Simulation summary

An oxygen vacancy defect in TiSn₉O₂₀ (C2/m) (4i site, fractional coordinates 0.06, 0, 0.25, growth regime where this defect forms most readily) was studied in r2SCAN with HSE06 band edges, where its E_f(q = +2, E_F = E_VBM) equals -3.36 eV and its E_f(q = 0, E_F = E_VBM) equals 1.79 eV.
Within r2SCAN with HSE06 band edges, sulfur at the oxygen position in Cd₂P₆O₁₇ (P2₁/c) (4e (0.45, 0.64, 0.58), under optimal growth conditions for forming this defect) (remark: By its imaginary polar vibration the perfect crystal would distort at 0 K, and these numbers are for the undistorted form) is found to have an E_f(q = +2, E_F = E_VBM) of -2.32 eV, an E_f(q = +1, E_F = E_VBM) of -1.09 eV and an E_f(q = 0, E_F = E_VBM) of 0.21 eV.